Simulation summary

According to binary-encounter-Bethe (BEB) theory on G0W0 levels//ωB97X-D3(BJ), gaseous TiH2F2 (name: difluorodihydridotitanium) (remark: not checked against measurements) has a total ionisation cross section σ_ion for 12 eV electrons of 0.000207 Å², a total ionisation cross section σ_ion for 15 eV electrons of 0.466 Å², a total ionisation cross section σ_ion for 20 eV electrons of 1.76 Å², a total ionisation cross section σ_ion for 30 eV electrons of 3.80 Å², a total ionisation cross section σ_ion for 50 eV electrons of 5.64 Å² and a total ionisation cross section σ_ion for 70 eV electrons of 6.34 Å².
At the binary-encounter-Bethe (BEB) theory on Hartree-Fock orbitals with an ωB97M-V threshold level, gaseous Si(OMe)3(OAc) (name: (acetato)trimethoxysilane) (remark: not checked against measurements) shows a total ionisation cross section σ_ion for 12 eV electrons of 0.274 Å² and a total ionisation cross section σ_ion for 15 eV electrons of 1.43 Å².
According to binary-encounter-Bethe (BEB) theory on G0W0 levels//ωB97X-D3(BJ), gaseous BCl(OH2) (name: aquachloroboron) (remark: not checked against measurements) has a total ionisation cross section σ_ion for 12 eV electrons of 0.185 Å², a total ionisation cross section σ_ion for 15 eV electrons of 0.859 Å², a total ionisation cross section σ_ion for 20 eV electrons of 2.55 Å², a total ionisation cross section σ_ion for 30 eV electrons of 5.03 Å², a total ionisation cross section σ_ion for 50 eV electrons of 7.13 Å² and a total ionisation cross section σ_ion for 70 eV electrons of 7.61 Å².
At the binary-encounter-Bethe (BEB) theory on G0W0 levels//ωB97X-D3(BJ) level, gaseous SbOBr (name: bromooxoantimony) (remark: not checked against measurements) shows a total ionisation cross section σ_ion for 12 eV electrons of 0.479 Å², a total ionisation cross section σ_ion for 15 eV electrons of 2.13 Å², a total ionisation cross section σ_ion for 20 eV electrons of 4.57 Å², a total ionisation cross section σ_ion for 30 eV electrons of 7.64 Å², a total ionisation cross section σ_ion for 50 eV electrons of 9.89 Å² and a total ionisation cross section σ_ion for 70 eV electrons of 10.2 Å².
At the binary-encounter-Bethe (BEB) theory on G0W0 levels//ωB97X-D3(BJ) level, gaseous BCl3(NMe3) (name: trichloro(trimethylamine)boron) (remark: not checked against measurements) shows a total ionisation cross section σ_ion for 12 eV electrons of 0.715 Å², a total ionisation cross section σ_ion for 15 eV electrons of 3.22 Å², a total ionisation cross section σ_ion for 20 eV electrons of 8.54 Å², a total ionisation cross section σ_ion for 30 eV electrons of 16.2 Å², a total ionisation cross section σ_ion for 50 eV electrons of 22.4 Å² and a total ionisation cross section σ_ion for 70 eV electrons of 23.5 Å².
At the binary-encounter-Bethe (BEB) theory on G0W0 levels//ωB97X-D3(BJ) level, gaseous HfH3Cl (name: chlorotrihydridohafnium) (remark: not checked against measurements) shows a total ionisation cross section σ_ion for 12 eV electrons of 0.188 Å², a total ionisation cross section σ_ion for 15 eV electrons of 1.75 Å², a total ionisation cross section σ_ion for 20 eV electrons of 4.33 Å², a total ionisation cross section σ_ion for 30 eV electrons of 7.28 Å², a total ionisation cross section σ_ion for 50 eV electrons of 9.16 Å² and a total ionisation cross section σ_ion for 70 eV electrons of 9.36 Å².
According to binary-encounter-Bethe (BEB) theory on Hartree-Fock orbitals with an ωB97M-V threshold, gaseous RuClBr (name: bromochlororuthenium) (remark: not checked against measurements) has a total ionisation cross section σ_ion for 12 eV electrons of 0.293 Å².
At the binary-encounter-Bethe (BEB) theory on G0W0 levels//ωB97X-D3(BJ) level, gaseous CoH2Cl (name: chlorodihydridocobalt) (remark: not checked against measurements; a ground state's spin is unsure; a species has a lower, rearranged form) shows a total ionisation cross section σ_ion for 12 eV electrons of 0.268 Å², a total ionisation cross section σ_ion for 15 eV electrons of 1.23 Å², a total ionisation cross section σ_ion for 20 eV electrons of 2.79 Å², a total ionisation cross section σ_ion for 30 eV electrons of 4.95 Å², a total ionisation cross section σ_ion for 50 eV electrons of 6.97 Å² and a total ionisation cross section σ_ion for 70 eV electrons of 7.63 Å².